DFT results

Br3 Cu2 I3 Te1 in P1, #1 by rVV10 → incompressibility 19 GPa
B2 Lu1 O6 Sc1 in R-3, #148, fixed LuAlB2O6 cell by TM → calculated energy band gap 4.90 eV
Mg1 O6 Sn1 Te1 in P312, #149 by PBEsol+D3(BJ)+U → calculated energy band gap 2.15 eV
BaSiF6 in R-3m by DFT (PBEsol) → elastic tensor component C33 133.1 GPa, elastic tensor component C44 19.57 GPa, polycrystalline Poisson's ratio ν (Hill average) 0.303, aggregate compressional wave velocity V_P 4.667 km/s, polycrystalline transverse sound velocity 2.480 km/s, Θ_D (elastic) 351.7 K
L11 PtCu in R-3m, #166, biaxial ε_∥ = +3%, (11-20) plane by PET-OMAD-S (machine-learned potential) → total energy per atom referenced to zero strain 25.50 meV per atom, average in-plane stress (σ_xx + σ_yy)/2 (tensile > 0) 9.905 GPa
anti-rutile Ti2N by r2SCAN meta-GGA (remark: without LO-TO splitting) → maximum zone-center phonon frequency (no LO-TO splitting) 641 cm⁻¹
Al1 F2 O6 Sc1 Se2 in Pm, #6 by DSH → calculated energy band gap 6.92 eV
C5 Pb1 Si4 in I-4, #82 by DFT-LDA (remark: doubtful: it includes the strain energy of another functional's geometry) → ΔH_f 0.13 eV atom⁻¹
Ba1 Cd3 Te4 in P4/mmm, #123, fixed BaCa3Te4 cell by r2SCAN meta-GGA → D(E) averaged from about 0.2 eV below to about 0.2 eV above E_F 0.407 states/eV per atom
B1 Na1 O4 V1 in I-4, #82 by DFT (PBEsol) (remark: without LO-TO splitting) → maximum zone-center phonon frequency (no LO-TO splitting) 946 cm⁻¹
MgCd3 in I4/mmm by DFT (PBEsol) → phonon-limited basal-plane resistivity at room temperature 5.956 uOhm cm, e-ph resistivity at room temperature (I ∥ c) 5.768 uOhm cm, λ_ep 0.449, 300 K electron mean free path 14.58 nm; vs experiment: MgCd3 (ordered hcp, P63/mmc): electron–phonon coupling constant 0.33 (approximate, from point-contact EPI function, point-contact spectroscopy)
ordered Mg0.5Zn0.5O in P-3m1, #164 by rigid-ion Morse (force field) → cell volume per atom 9.3 Å3/atom
Al5 As4 In2 P3 in R3m, #160, biaxial ε_∥ = +1%, (0001) plane by DFT (PBEsol) (remark: without LO-TO splitting) → maximum zone-center phonon frequency (no LO-TO splitting) 437 cm⁻¹
rhombohedral double perovskite Ba2BiTaO6, biaxial ε_∥ = +1%, (10-10) plane by DFT (PBEsol) → lowest Γ-point phonon frequency excluding acoustic modes (imaginary reported as negative) 60.23 cm⁻¹, mean high-frequency relative permittivity 5.689, directionally averaged long-wavelength refractive index 2.385
Au2 Be1 in I4/mmm, #139 by DFT (PBEsol) → D(E) averaged from about 0.2 eV below to about 0.2 eV above E_F 0.248 states/eV per atom, average Fermi velocity 11.31 10⁵ m/s, direction-averaged Drude plasma frequency 8.563 eV, Drude ħω_p (ab-plane component) 8.481 eV, free-carrier plasma energy in the c direction 8.726 eV, orientationally averaged ρλ figure of merit 8.539 10⁻¹⁶ Ω m²
Au1 Eu1 Ge1 in P-6m2, #187 by PET-OMat-S (machine-learned potential) (remark: doubtful: it relaxed to a cell whose proportions differ from the given one's by over 8%; without LO-TO splitting) → maximum zone-center phonon frequency (no LO-TO splitting) 176 cm⁻¹
ordered BeHg0.5Zn0.5Se2 in Cm, #8 by r2SCAN meta-GGA → lowest Γ-point phonon frequency excluding acoustic modes (imaginary reported as negative) 28.52 cm⁻¹
Ga1 In3 N3 Sb1 in Pmm2, #25 by r2SCAN meta-GGA → density 6.758 g cm⁻³, avg. NN distance r_NN 2.193 angstrom, lattice constant a 3.432 angstrom, b-axis length 8.134 angstrom, c-axis length 5.088 angstrom, avg. NN distance at the N site (4 neighbors) 2.158 angstrom
Ir2 La1 P2 Sr1 in P-3m1, #164 by r2SCAN meta-GGA → lowest Γ-point phonon frequency excluding acoustic modes (imaginary reported as negative) 58.73 cm⁻¹
Pb2Ge3Si3 in Amm2 by SevenNet-0 (machine-learned potential) (remark: doubtful: it relaxed to a cell whose proportions differ from the given one's by over 8%) → cell volume per atom 27.1 Å3/atom
Hf2 In5 Li4 Zn1 in I4/mmm, #139 by HISS → calculated energy band gap 0.00 eV
As2 F2 O6 Zr1 in P-3m1, #164, external pressure of 8 GPa by evGW@r2SCAN → calculated energy band gap 7.32 eV
Hf2 S4 Se2 Sn1 in P3m1, #156 by SevenNet-l3i5+D3(BJ) (machine-learned potential) (remark: without LO-TO splitting) → maximum zone-center phonon frequency (no LO-TO splitting) 327 cm⁻¹
ordered Mg0.4Zn0.6S in R3m, #160 by BEEF-vdW → cell volume per atom 21.5 Å3/atom
Cl6 Cr1 Cs1 Na1 in P312, #149 by r2SCAN meta-GGA → lowest Γ-point phonon frequency excluding acoustic modes (imaginary reported as negative) -405.4 cm⁻¹
Ni2 Y1 Zn3 in Cmmm, #65 by r2SCAN+rVV10 → ΔH_f -0.36 eV atom⁻¹
Ag5 Ba2 Bi1 S6 in C2/m, #12 by rev-vdW-DF2 → harmonic mean of the directional hole effective masses 1.122 m₀
As4 Ca3 Cd2 Cu2 in P-3m1, #164, biaxial ε_∥ = -2.25%, (11-20) plane by r2SCAN meta-GGA (remark: without LO-TO splitting) → maximum zone-center phonon frequency (no LO-TO splitting) 253 cm⁻¹
Rh1 V1 in Cmmm, #65 by LAK → D(E) averaged from about 0.2 eV below to about 0.2 eV above E_F 0.509 states/eV per atom, average Fermi velocity 3.324 10⁵ m/s
Pd1 Rh3 in P-6m2, #187 by PET-OMat-S (machine-learned potential) → cell volume per atom 14.4 Å3/atom
Pd6 Pt2 Zr1 in Immm, #71 by AM05 → D(E) averaged from about 0.4 eV below to about 0.4 eV above E_F 0.902 states/eV per atom
Ag1 Mo1 Pt1 in I4mm, #107 by r2SCAN meta-GGA → calculated energy band gap 0.00 eV